Calculated properties

DFT (r2SCAN) gives Sr3Au6Sn2Si [P-3m1, trigonal] a tin electric field gradient (Vzz) of -12.4 ×10²¹ V/m², an electric field gradient asymmetry η at the tin nucleus of 0.00, a silicon electric field gradient (Vzz) of 1.47 ×10²¹ V/m² and an electric field gradient asymmetry η at the silicon nucleus of 0.00. r2SCAN+U predicts that Ca3Ni2V3O12 [I-42d, tetragonal] has a nickel electric field gradient (Vzz) of 2.56 ×10²¹ V/m², an electric field gradient asymmetry η at the nickel nucleus of 0.25, a Ni quadrupolar coupling magnitude of 10.0 MHz and a highest pure quadrupole resonance frequency of nickel of 5.06 MHz. DFT (r2SCAN) predicts that Zr2V3Ru [R-3m, rhombohedral] has a zirconium electric field gradient (Vzz) of -0.38 ×10²¹ V/m², an electric field gradient asymmetry η at the zirconium nucleus of 0.31, a Zr quadrupolar coupling magnitude of 1.61 MHz, a highest pure quadrupole resonance frequency of zirconium of 0.475 MHz, a vanadium electric field gradient (Vzz) of -1.42 ×10²¹ V/m² and an electric field gradient asymmetry η at the vanadium nucleus of 0.08. r2SCAN+U predicts that LiCuPtO4 [Imma, orthorhombic] has a lithium electric field gradient (Vzz) of 0.04 ×10²¹ V/m², a copper electric field gradient (Vzz) of -14.1 ×10²¹ V/m², an electric field gradient asymmetry η at the copper nucleus of 0.16, a Cu quadrupolar coupling magnitude of 75.3 MHz and a highest pure quadrupole resonance frequency of copper of 37.8 MHz. r2SCAN+U gives Tl2AgCuF8 [P-1] a thallium electric field gradient (Vzz) of 8.13 ×10²¹ V/m², an electric field gradient asymmetry η at the thallium nucleus of 0.72, a silver electric field gradient (Vzz) of -5.98 ×10²¹ V/m², an electric field gradient asymmetry η at the silver nucleus of 0.92, a copper electric field gradient (Vzz) of -15.9 ×10²¹ V/m² and an electric field gradient asymmetry η at the copper nucleus of 0.22. DFT (r2SCAN) predicts that Zr3Cu9Al2 [Immm, orthorhombic] has an aluminum electric field gradient (Vzz) of -2.08 ×10²¹ V/m², an electric field gradient asymmetry η at the aluminum nucleus of 0.40, an Al quadrupolar coupling magnitude of 7.37 MHz and a highest pure quadrupole resonance frequency of aluminum of 2.15 MHz. r2SCAN+rVV10 gives Ag2MgSbS4 [I-4, tetragonal] a magnesium electric field gradient (Vzz) of -0.04 ×10²¹ V/m², an electric field gradient asymmetry η at the magnesium nucleus of 0.00, a Mg quadrupolar coupling magnitude of 0.208 MHz, a highest pure quadrupole resonance frequency of magnesium of 0.062 MHz, an antimony electric field gradient (Vzz) of -1.28 ×10²¹ V/m² and an electric field gradient asymmetry η at the antimony nucleus of 0.00. r2SCAN+rVV10 predicts that FrPt2Se3 [R-3m, rhombohedral] has a francium electric field gradient (Vzz) of -17.1 ×10²¹ V/m², an electric field gradient asymmetry η at the francium nucleus of 0.00, a selenium electric field gradient (Vzz) of -11.1 ×10²¹ V/m² and an electric field gradient asymmetry η at the selenium nucleus of 0.47. DFT (r2SCAN) gives CaRh4B [P6/mmm, hexagonal] a boron electric field gradient (Vzz) of -0.41 ×10²¹ V/m², an electric field gradient asymmetry η at the boron nucleus of 0.00, a B quadrupolar coupling magnitude of 0.401 MHz and a highest pure quadrupole resonance frequency of boron of 0.201 MHz. DFT (r2SCAN) predicts that RhGaSn3 [C2/m, monoclinic] has a rhodium electric field gradient (Vzz) of 0.91 ×10²¹ V/m², an electric field gradient asymmetry η at the rhodium nucleus of 0.70, a gallium electric field gradient (Vzz) of 11.1 ×10²¹ V/m², an electric field gradient asymmetry η at the gallium nucleus of 0.52, a Ga quadrupolar coupling magnitude of 46.0 MHz and a highest pure quadrupole resonance frequency of gallium of 24.0 MHz. DFT (r2SCAN) predicts that Sc2MgP2 [P4/mbm, tetragonal] has a scandium electric field gradient (Vzz) of 2.41 ×10²¹ V/m², an electric field gradient asymmetry η at the scandium nucleus of 0.93, a Sc quadrupolar coupling magnitude of 12.8 MHz, a highest pure quadrupole resonance frequency of scandium of 2.49 MHz, a magnesium electric field gradient (Vzz) of -0.81 ×10²¹ V/m² and an electric field gradient asymmetry η at the magnesium nucleus of 0.00. DFT (r2SCAN) predicts that CsPb(CO3)2 [C2/c, monoclinic] has a carbon electric field gradient (Vzz) of 2.78 ×10²¹ V/m² and an electric field gradient asymmetry η at the carbon nucleus of 0.20. r2SCAN+rVV10 predicts that C10H14Cl2N10O [P2/c, monoclinic] has an oxygen electric field gradient (Vzz) of -11.6 ×10²¹ V/m², an electric field gradient asymmetry η at the oxygen nucleus of 0.94, an O quadrupolar coupling magnitude of 7.17 MHz, a highest pure quadrupole resonance frequency of oxygen of 1.91 MHz, a chlorine electric field gradient (Vzz) of 3.83 ×10²¹ V/m² and an electric field gradient asymmetry η at the chlorine nucleus of 0.56. DFT (r2SCAN) gives CrFe2Pd6 [Fmmm] a chromium electric field gradient (Vzz) of -0.75 ×10²¹ V/m², an electric field gradient asymmetry η at the chromium nucleus of 0.07, a Cr quadrupolar coupling magnitude of 2.70 MHz, a highest pure quadrupole resonance frequency of chromium of 1.35 MHz, an iron electric field gradient (Vzz) of -0.59 ×10²¹ V/m² and an electric field gradient asymmetry η at the iron nucleus of 1. r2SCAN+U predicts that VF2 (vanadium difluoride) [P42/mnm, tetragonal] has a vanadium electric field gradient (Vzz) of 1.17 ×10²¹ V/m², an electric field gradient asymmetry η at the vanadium nucleus of 0.84, a V quadrupolar coupling magnitude of 1.47 MHz, a highest pure quadrupole resonance frequency of vanadium of 0.292 MHz, a fluorine electric field gradient (Vzz) of -6.67 ×10²¹ V/m² and an electric field gradient asymmetry η at the fluorine nucleus of 0.34. DFT (r2SCAN) gives ScAu6Zn5 [Cmmm, orthorhombic] a scandium electric field gradient (Vzz) of -0.57 ×10²¹ V/m², an electric field gradient asymmetry η at the scandium nucleus of 0.33, a Sc quadrupolar coupling magnitude of 3.05 MHz and a highest pure quadrupole resonance frequency of scandium of 0.646 MHz. r2SCAN+rVV10 predicts that NaAuGeTe3 [P21/m, monoclinic] has a sodium electric field gradient (Vzz) of -0.57 ×10²¹ V/m², an electric field gradient asymmetry η at the sodium nucleus of 0.15, a Na quadrupolar coupling magnitude of 1.44 MHz, a highest pure quadrupole resonance frequency of sodium of 0.724 MHz, a germanium electric field gradient (Vzz) of -4.82 ×10²¹ V/m² and an electric field gradient asymmetry η at the germanium nucleus of 0.58. DFT (r2SCAN) predicts that Na3AmF8 [I4/mmm, tetragonal] has a fluorine electric field gradient (Vzz) of 8.90 ×10²¹ V/m² and an electric field gradient asymmetry η at the fluorine nucleus of 0.02. r2SCAN+rVV10 gives CaLaSb4 [Cmmm, orthorhombic] a calcium electric field gradient (Vzz) of -1.61 ×10²¹ V/m², an electric field gradient asymmetry η at the calcium nucleus of 0.09, a Ca quadrupolar coupling magnitude of 1.58 MHz, a highest pure quadrupole resonance frequency of calcium of 0.339 MHz, a lanthanum electric field gradient (Vzz) of -7.56 ×10²¹ V/m² and an electric field gradient asymmetry η at the lanthanum nucleus of 0.01. DFT (r2SCAN) predicts that ScMn4As2 [P42/mnm, tetragonal] has a scandium electric field gradient (Vzz) of 1.38 ×10²¹ V/m², an electric field gradient asymmetry η at the scandium nucleus of 0.44, a Sc quadrupolar coupling magnitude of 7.35 MHz, a highest pure quadrupole resonance frequency of scandium of 1.54 MHz, a manganese electric field gradient (Vzz) of -4.85 ×10²¹ V/m² and an electric field gradient asymmetry η at the manganese nucleus of 0.13. DFT (r2SCAN) predicts that Sc3Mg3In2 [Pmmm, orthorhombic] has an indium electric field gradient (Vzz) of 5.60 ×10²¹ V/m², an electric field gradient asymmetry η at the indium nucleus of 0.17, an In quadrupolar coupling magnitude of 104 MHz and a highest pure quadrupole resonance frequency of indium of 17.4 MHz. DFT (r2SCAN) predicts that K3AuO2 [P42/mnm] has an oxygen electric field gradient (Vzz) of 9.14 ×10²¹ V/m², an electric field gradient asymmetry η at the oxygen nucleus of 0.07, an O quadrupolar coupling magnitude of 5.66 MHz and a highest pure quadrupole resonance frequency of oxygen of 1.70 MHz. DFT (r2SCAN) predicts that VFeNi6 [P4/mmm] has a vanadium electric field gradient (Vzz) of 0.73 ×10²¹ V/m², an electric field gradient asymmetry η at the vanadium nucleus of 0.00, a V quadrupolar coupling magnitude of 0.916 MHz, a highest pure quadrupole resonance frequency of vanadium of 0.196 MHz, an iron electric field gradient (Vzz) of 0.20 ×10²¹ V/m² and an electric field gradient asymmetry η at the iron nucleus of 0.00. DFT (r2SCAN) predicts that HfTiPd [P4/mmm, tetragonal] has a hafnium electric field gradient (Vzz) of 4.08 ×10²¹ V/m², an electric field gradient asymmetry η at the hafnium nucleus of 0.00, a Hf quadrupolar coupling magnitude of 332 MHz, a highest pure quadrupole resonance frequency of hafnium of 71.2 MHz, a titanium electric field gradient (Vzz) of 1.39 ×10²¹ V/m² and an electric field gradient asymmetry η at the titanium nucleus of 0.00.